First-principles data

r2SCAN with spin–orbit coupling gives electron carriers in Sn2CaO5 in P-1, No. 2 a highest power factor normalised by the relaxation time at 300 K of 2.4 ×10¹⁰ W/(m K² s), a highest power factor normalised by the relaxation time at 600 K of 6.6 ×10¹⁰ W/(m K² s) and a highest power factor normalised by the relaxation time at 900 K of 12 ×10¹⁰ W/(m K² s).
r²SCAN predicts that Mg3CaSi4O12 in C2, No. 5 has a mean on-site interatomic force constant (IFC) for Ca of 159 N/m, a mean on-site interatomic force constant (IFC) for Mg of 170 N/m, a mean on-site interatomic force constant (IFC) for Si of 744 N/m and a mean on-site interatomic force constant (IFC) for O of 332 N/m.
HSE06 with spin–orbit coupling predicts that positive charge carriers (holes) in WCu2Te4 in I-42m, No. 121 has a Seebeck coefficient at 900 K and a carrier concentration of 1e+18 cm⁻³ of 535 uV/K, a Seebeck coefficient at 900 K and a carrier concentration of 1e+19 cm⁻³ of 436 uV/K, a Seebeck coefficient at 900 K and a carrier concentration of 1e+20 cm⁻³ of 247 uV/K and a Seebeck coefficient at 900 K and a carrier concentration of 1e+21 cm⁻³ of 101 uV/K.
HSE gives BaSCNCl in P21/m, No. 11 an electronic contribution to the dielectric constant of 3.16, an index of refraction of 1.78, a birefringence magnitude of 0.291, a below-bandgap Fresnel reflectance of 0.078 and an electronic polarisability of 11.8 Å³ per formula unit.